First-principles data

Formula, Space group, Case, Method, Remark, Result, measured
Na2LiGaAs2, #64, "(110) face, 9.2 Å thick film", PBE+D3, -, calculated band gap Eg 0.74 eV, -
1T-PtSe2, #164, "2D sheet, 2 ML", LDA, -, electron affinity (EA) 4.90 eV, -
In2GaAs2Sb, #8, "Ga(Sb)⁰, 30-atom supercell", PBE, -, calculated HOMO-LUMO gap 0.000 eV, -
ScAg2, #139, "(001) face, 17.9 Å thick film", optB88-vdW, -, vacuum work function 4.34 eV, -
demicheleite-(I) (BiSI), #62, "(010) face, 8.4 Å thick film", r2SCAN, -, average nearest-neighbor distance ⟨dNN⟩ 2.682 angstrom; separation of the film's two opposite outermost atomic planes 6.848 angstrom; shortest nearest-neighbor distance 2.524 angstrom, -
BaZrO3, I4/mcm, -, SevenNet-l3i5+D3(BJ) (machine-learned potential), -, formation enthalpy -3.32 eV per atom, "BaZrO3 (Pm-3m): formation enthalpy = -1779.5 kJ/mol, or -3.6886 eV/atom (298 K)"
BiSbSeTe2, -, sheet, PBE, doubtful, ionisation energy 5.30 eV, -
wurtzite AlAs, #186, "(11-20) face, 10.0 Å thick film", r²SCAN+D3(BJ), -, electron affinity (EA) 3.84 eV, AlAs (F-43m): electron affinity = 3.5 eV (300 K)
Ga2AlPAs2, #119, -, PBEsol, -, lowest zone-centre optic mode frequency (negative when imaginary) 79.38 1/cm, -
L10 CuNi, #123, -, PBE, doubtful, density of states within about 0.4 eV of the Fermi energy 1.080 states/eV per atom, -
ThCr2Si2-type BaRu2As2, #139, "(101) face, 7.9 Å thick film", r2SCAN, doubtful: it includes the strain energy of another functional's geometry, γ_surf 1.34 J/m^2, -
NiFe, #166, "(11-20) face, 8.7 Å thick film", EAM (force field), -, γ_surf 1.89 J/m^2, -
ordered TiCl1.5Br1.5, #6, -, HSEsol, -, magnetization M 0.00 μ_B/atom, -
AlB3N2AsP, #8, -, PBE, -, formation enthalpy -0.14 eV per atom, -
Rh2Co2NiPtAl6, #44, -, PBEsol, -, mass per unit volume 8.091 g cm⁻³; average nearest-neighbor distance ⟨dNN⟩ 2.496 angstrom; unit-cell parameter a 4.143 angstrom; mean bond length at the Ni site for 14-fold coordination 2.703 angstrom; mean bond length at the Pt site for 14-fold coordination 2.735 angstrom, -
WGeSi, #63, "(100) face, 9.2 Å thick film", PET-OMat-S (machine-learned potential), -, γ_surf 1.70 J/m^2, -